| Crystal | Symmetry | System | Method | Work function [eV] |
|---|---|---|---|---|
| GaMn | - | slab model of the (110) surface, about 9 Å thick ({100} on the underlying cubic axes), with Sn for the outermost Ga | DFT-LDA | 4.38 |
| D03 GaFe3 | - | (110) surface plane, 4.0 Å film | DFT-LDA | 4.67 |
| C | - | N_C in a sheet, 5.56% N | HSEsol | 4.25 |
| PdNiGeSi | Pmn21 | (010) surface, 11.1 Å film | DFT-LDA | 5.00 |
| PtAl | P4/mmm | (110) surface, 13.5 Å film | DFT (PBEsol) | 4.84 |
| Mo2W3 | C2/m | (100) surface plane, 3.5 Å film | DFT (PBE) | 3.75 |
| Ti3SnSe8 | P-3m1 | sheet, 1 layer | PBE+D3(BJ) | 5.32 |
| TaSiC2 | P63mc | (11-20) surface, 6.4 Å film | RPBE | 3.83 |
| NiGe | - | slab model of the (100) surface, about 8 Å thick, with Si for the outermost Ge | DFT (PBE) | 4.63 |
| rock-salt BiLu | - | (001) surface plane, 6.1 Å film | DFT (r2SCAN) | 4.18 |
| BaN2 | C2/c | (010) surface plane, 6.5 Å film | optB88-vdW | 1.84 |
| PdCo | Fd-3m | (001) surface plane, 7.5 Å film | DFT (PBE) | 4.77 |
| VP | - | slab model of the (10-10) surface, about 8 Å thick, with As for the outermost P | DFT (PBEsol) | 4.81 |
| TaAs | I4_1md | (100) surface plane, 6.8 Å film | DFT (PBE) | 4.75 |
| Mo2AsP | Pmc2_1 | (010) surface plane, 19.2 Å film | DFT (PBE) | 3.52 |
| Ti2ZrN3 | Immm | (001) surface plane, 13.8 Å film | DFT (PBEsol) | 3.39 |